{"formula": "Br6In2KLa", "sg": "R3", "xc": "r²SCAN+rVV10 shifted to the HSE06 gap", "refractive index n (λ → ∞)": 1.92, "ion-clamped dielectric constant": 3.69, "refractive index at 589 nm": 1.99, "birefringence Δn at long wavelengths": 0.031, "refractive-index anisotropy at 589 nm": 0.035, "Abbe number Vd": 18}
{"formula": "Mg5Ni3O8", "sg": "R-3m", "xc": "r²SCAN+U shifted to the HSE06 gap", "refractive index n (λ → ∞)": 1.83, "ion-clamped dielectric constant": 3.36, "refractive index at 589 nm": 1.86, "birefringence Δn at long wavelengths": 0.005, "refractive-index anisotropy at 589 nm": 0.007, "Abbe number Vd": 46}
{"formula": "Br8Cs4K3Na", "sg": "R-3m", "xc": "r²SCAN+rVV10 shifted to the HSE06 gap", "refractive index n (λ → ∞)": 1.64, "ion-clamped dielectric constant": 2.67, "refractive index at 589 nm": 1.66, "birefringence Δn at long wavelengths": 0.007, "refractive-index anisotropy at 589 nm": 0.008, "Abbe number Vd": 37}
{"formula": "Cu2HfTe2S", "sg": "C2/m", "xc": "r²SCAN shifted to the HSE06 gap", "refractive index n (λ → ∞)": 3.25, "ion-clamped dielectric constant": 10.6, "refractive index at 589 nm": 3.82, "birefringence Δn at long wavelengths": 0.307, "refractive-index anisotropy at 589 nm": 0.494, "absorption threshold for vertical transitions at α = 1 μm⁻¹ [eV]": 1.21}